Simulation summary

According to PBE, Pb substituting for Sb (next to 4 Bi, 2 Sb and 6 Yb) in YbBiSb (Amm2) (1 in 12) has a substitution energy of 0.3 eV.
According to SevenNet-0 (machine-learned potential), the (001) surface of ThB12 (Fm-3m) (11.3 Å film) has a surface energy of 2.0 J/m².